Calculated properties

## non-crystalline AlF₃, reaction AlI3* → Al vacancy + AlI3(g) at a top Al atom (originally bonded to 5 F), lateral cell area of 1.39 nm²
RPBE//r²SCAN+rVV10 results
remark: not checked against measurements; a state may be metastable; one site of one small amorphous model
desorption energy of the etch product: 0.89 eV

## non-crystalline HfF₄, reaction HfCl3* + F* → Hf vacancy + HfFCl3(g) at a top Hf atom (originally bonded to 6 F), lateral cell area of 1.39 nm²
HSE06-D3(BJ)//r²SCAN+rVV10 results
remark: not checked against measurements; a state may be metastable; one site of one small amorphous model
desorption energy of the etch product: 2.54 eV

## a-Al₂O₃ with 7.2 F/nm², reaction Al(OCH3)* + 2 F* → Al vacancy + AlF2(OCH3)(g) at a top Al atom (originally bonded to 2 O and 2 F), lateral cell area of 1.11 nm²
RPBE//r²SCAN+rVV10 results
remark: not checked against measurements; one patch of a glass that a learned potential made; the surface is metastable, as it has a lower form
desorption energy of the etch product: 1.56 eV

## β-ZrF₄(100) surface, reaction Zr* + 4 F* → Zr vacancy + ZrF4(g) at a top Zr atom (originally bonded to 6 F), lateral cell area of 1.54 nm²
RPBE//r²SCAN+rVV10 results
remark: not checked against measurements
desorption energy of the etch product: 0.65 eV

## MgF2(110), reaction Mg(HCOO)2* → Mg vacancy + Mg(HCOO)2(g) at a top Mg atom (originally bonded to 5 F), 1.58 nm² cell
RPBE//r²SCAN+rVV10 results
remark: not checked against measurements; a state may be metastable
desorption energy of the etch product: 2.81 eV

## (101̄4) surface of MgCl₂, reaction Mg(N2H4)* + 2 Cl* → Mg vacancy + MgCl2(N2H4)(g) at a top Mg atom (originally bonded to 5 Cl), lateral cell area of 1.56 nm²
rev-vdW-DF2//r²SCAN+rVV10 results
remark: not checked against measurements
desorption energy of the etch product: 2.88 eV

## m-ZrO₂(1̄11) fluorinated to 18.0 F per nm², reaction Zr(C2H5)2* + 2 F* → Zr vacancy + ZrF2(C2H5)2(g) at a top Zr atom (originally bonded to already come out onto the surface, 6.4 Å from its site, and has 6 F), reconstructed surface, 1.33 nm² cell
HSE06-D3(BJ)//r²SCAN+rVV10 results
remark: not checked against measurements; the surface has many rebuilt forms, and lower ones may exist; the surface is metastable, as it has a lower form
desorption energy of the etch product: 2.47 eV

## β-ZrF₄(1̄11) surface, reaction Zr(CO)2* + 4 F* → Zr vacancy + ZrF4(CO)2(g) at a top Zr atom (originally bonded to 6 F), lateral cell area of 1.80 nm²
RPBE//r²SCAN+rVV10 results
remark: not checked against measurements; a state may be metastable
desorption energy of the etch product: -0.14 eV

## CuCl(110), reaction Cu* + Cl* → Cu vacancy + CuCl(g) at a top Cu atom (originally bonded to 3 Cl), 1.60 nm² cell
ωB97M-V//r²SCAN+rVV10 results
remark: not checked against measurements; the whole slab distorted, so it may not be the real surface
desorption energy of the etch product: 3.07 eV

## chlorinated monoclinic HfO2(-111), with 9.2 Cl per nm², reaction Hf(acac)3* + Cl* → Hf vacancy + HfCl(acac)3(g) at a top Hf atom (originally bonded to 4 O and 3 Cl), 1.31 nm² cell
RPBE//r²SCAN+rVV10 results
remark: not checked against measurements; a state may be metastable; crowded by its periodic images; includes the strain of a crowded layer; may include a rearrangement of the surface
desorption energy of the etch product: -0.53 eV

## fluorinated hexagonal wurtzite (P6_3mc) ZnO(101̄0) with 11.9 F/nm², reaction ZnI* + F* → Zn vacancy + ZnFI(g) at a top Zn atom (originally bonded to 4 F and 1 O), lateral cell area of 1.34 nm²
HSE06-D3(BJ)//r²SCAN+rVV10 results
remark: not checked against measurements; the surface is metastable, as it has a lower form
desorption energy of the etch product: 2.67 eV

## (111) surface of SrF₂, reaction Sr(acac)* + F* → Sr vacancy + SrF(acac)(g) at a top Sr atom (originally bonded to 7 F), lateral cell area of 1.29 nm²
RPBE//r²SCAN+rVV10 results
remark: not checked against measurements
desorption energy of the etch product: 3.50 eV

## (101̄4) surface of CoCl₂, reaction Co(NMe3)* + 2 Cl* → Co vacancy + CoCl2(NMe3)(g) at a top Co atom (originally bonded to 5 Cl), lateral cell area of 1.49 nm²
rev-vdW-DF2//r²SCAN+rVV10 results
remark: not checked against measurements
desorption energy of the etch product: 1.86 eV

## adsorbate-free anatase TiO₂(101), reaction Ti(acac)4* + 4 H* (on O) → Ti vacancy holding 4 H + Ti(acac)4(g) at a top Ti atom (originally bonded to 5 O), lateral cell area of 1.55 nm²
RPBE//r²SCAN+rVV10 results
remark: not checked against measurements; crowded by its periodic images
desorption energy of the etch product: -0.59 eV

## (0001) surface of LaF₃, reaction La(CH3COO)3* → La vacancy + La(CH3COO)3(g) at a top La atom (originally bonded to 9 F), lateral cell area of 1.33 nm²
rev-vdW-DF2//r²SCAN+rVV10 results
remark: not checked against measurements
desorption energy of the etch product: 5.43 eV

## GaF3(01-12) at its fivefold site, reaction GaI2* + F* → Ga vacancy + GaFI2(g) at a top Ga atom (originally bonded to 5 F), 2.01 nm² cell
HSE06-D3(BJ)//r²SCAN+rVV10 results
remark: not checked against measurements; a state may be metastable
desorption energy of the etch product: 3.33 eV